DFT results

trigonal Ag2PtCl6 (P-31m) by LDA -> energy of formation -0.6 eV per atom [observed: Ag2PtCl6 (Fm-3m): formation enthalpy -527 kJ/mol (single crystal, 298 K)]
cubic Ba2AuBi (Fm-3m) by PBE -> energy of formation -0.9 eV per atom
CaBe2AsP (Pnma) by r2SCAN -> energy of formation -0.8 eV per atom
tetragonal Tl2CoMnCl6 (P4/mmm) by r²SCAN+U+rVV10 -> energy of formation -1.3 eV per atom